First-principles data

TASK on r2SCAN geometries predicts that Te-doped AlP (F-43m, 3.8×10²⁰ cm⁻³, 1.56% of P sites substituted) (periodic array of neutral dopants, at the undoped r2SCAN lattice, no spin-orbit coupling) (remark: not checked against measurements) has a number of free electrons per dopant of 1.
G₀W₀@r2SCAN + r2SCAN relaxation energies predicts that Ir on the Mg site (Ir_Mg) in rutile MgF2 (remark: spin-orbit coupling matters here, and is left out; less sure for a partly filled d or f shell; an unsure finite-size correction; the host's gap may be too narrow; not converged with the cell's size; not checked against measurements) has a transition level above valence band (+2/+1) of 3.47 eV.
ωB97M-V//r2SCAN+rVV10 predicts that the ligand transfer F* + CCl4 → Cl* + CFCl3, which hands Cl to a top Hf atom (originally bonded to 6 F) on HfF4(100) (1.52 nm² cell) (remark: not checked against measurements) has an adsorption energy before reaction (negative if bound) of -0.45 eV, a reaction energy (from the separated reactants to the separated products) of 0.01 eV, a reaction energy (from the separated reactants to the adsorbed products, before desorption) of -0.20 eV and a desorption energy of the gaseous product of 0.21 eV.
optB88-vdW//rev-vdW-DF2 gives the reaction Co(Me-amd)2(g) → Co(s) + 2 CH3NCNCH3(g) + C2H4(g) + H2(g) (Me-amd: N,N'-dimethylacetamidinate) (remark: this method missed its lab check, putting depositions too far uphill) a reaction free energy with each gas at 1 bar (200 °C) of -0.11 eV.
PBEsol gives the solute Sb on the (100) surface of Cu (Fm-3m) (unreconstructed, with the step along [011], on the vicinal (9 -1 1) surface with terraces 11.4 Å wide, one Sb per 7.6 Å of step, with Sb in place of a top-layer Cu atom in the terrace's middle) (remark: converged only to about 0.04 eV) a change in the work function from the clean surface's of 0.01 eV.
rev-vdW-DF2 gives the reaction Ni(CH2CHCH2)2* → Ni(CH2CHCH2)* + CH2CHCH2* on Ni-terminated δ-Ni2Si(100) (axes b < a < c) precovered with 5.7 Cl per nm² (1.05 nm² cell) (remark: this method missed its lab check on clean surfaces' barriers; the saddle has no imaginary mode on a rigid slab; close to its periodic image, so may depend on the cell's size) an activation barrier from the adsorbed reactant of 0.49 eV and an energy of the transition state relative to the gas-phase reactant of -1.19 eV.
LC-ωPBE-D3(BJ)/SMD//B3LYP-D4 predicts that the wet-etch step in which H2O2 cleaves the In-N bond of In(OH)2(H2O)-NHIn(OH)2(H2O), a cluster representing InN, in water without breaking its own O-O bond (3 further explicit waters, etchant at 1 mol/L, a path on which the metal first binds the new group) (remark: this method missed its lab check; the metal has fewer neighbors than in many solids, so may react far more easily than its film; the metal may hold too few waters; ωB97M-V's barriers on metals are below measured ones; forms with a further bridge, which can be much lower, were left out) has a Gibbs energy barrier at 25 °C (largest rise from the reactants or any minimum reached first) of 63.5 kJ/mol and a log10 of the Eyring rate per bond in s⁻¹ (25 °C, 1 mol/L of etchant) of 1.7.
HSE06 predicts that Tc on the Si site (Tc_Si) in α-quartz SiO2 (P3221, trigonal) (net spin 3 μB at charge 0 and 4 μB at charge -1) (remark: such values missed their lab check) has a relaxation energy (charge 0, from the geometry of charge -1) of 1.61 eV, a Huang Rhys factor (charge 0, from the geometry of charge -1) of 67, an effective phonon energy (charge 0, along the 0/-1 configuration coordinate) of 20 meV, a relaxation energy (charge -1, from the geometry of charge 0) of 1.56 eV, a Huang Rhys factor (charge -1, from the geometry of charge 0) of 52 and an effective phonon energy (charge -1, along the 0/-1 configuration coordinate) of 25 meV.
B3LYP-D4/C-PCM predicts that the first transition state in the aqueous cleavage of the Si-P bond of Si(OH)3-PH2 (a cluster model of phosphorus-doped silicon) by OH⁻ (3 further explicit waters, etchant at 1 mol/L, associative path; at this point: Si-O forms and H transfer) has a Si-P distance (bond to the leaving group) of 2.261 Å, a magnitude of the imaginary frequency of 184 cm-1, a Si-O distance (forming bond) of 2.378 Å and an angle between the forming bond and the bond to the leaving group of 80 degrees.
LC-ωPBE-D3(BJ)/SMD//B3LYP-D4 predicts that the oxidation of In(OH)2(H2O)-AsH2 (cluster representation of InAs) at its In–As bond by the aqueous H2O2/H3O⁺ system (3 further explicit waters, etchant at 1 mol/L, its parts already together, multistep oxidation) (remark: this method missed its lab check; B3LYP-D4 and ωB97M-V disagree, so the saddle may be misplaced; the metal has fewer neighbors than in many solids, so may react far more easily than its film; the metal may hold too few waters; ωB97M-V's barriers on metals are below measured ones) has a Gibbs energy barrier at 25 °C (largest rise from the reactants or any minimum reached first) of 123.1 kJ/mol and a log10 of the Eyring rate per bond in s⁻¹ (25 °C, 1 mol/L of preassociated etchant) of -8.8.
r2SCAN gives diffusive transport of zirconium along the Ir(111)/TiN(111) coincidence interface (TiN terminated by Ti) (matched at 16:13 surface cells, rotated by 13.9°, TiN strained by 0.8% and 0.8%) (remark: this method missed its lab check; an idealized interface; metastable, as the host can rebuild around the defect) an energy of the pair of substitutional Zr and a vacancy on Ir sites above the most stable state of Zr there of 0.87 eV.
HSE06 gives Ag on the Ga site (Ag_Ga) in CuAu-type InGaAs2 (an ordered alloy, in its lowest form at each charge) (remark: not checked against measurements) a lowest principal value of the elastic dipole (positive if it expands the crystal) (charge -2, Fermi level at the valence band top) of 1.9 eV, a middle principal value of the elastic dipole (positive if it expands the crystal) (charge -2, Fermi level at the valence band top) of 1.9 eV and a highest principal value of the elastic dipole (positive if it expands the crystal) (charge -2, Fermi level at the valence band top) of 5.8 eV.